{"formula": "Ru on the Al site at the Σ11 (113)[1-10] symmetric tilt grain boundary in L1_2 Al3Sc", "case": "substituting for Al 3.8 Å from the boundary plane, one solute atom per 1.11 nm²", "xc": "r²SCAN", "remark": "not checked against measurements", "bulk-to-segregation-site energy difference for the solute, substitutional in bulk Al3Sc as reference (negative = exothermic segregation) [eV]": 0.33}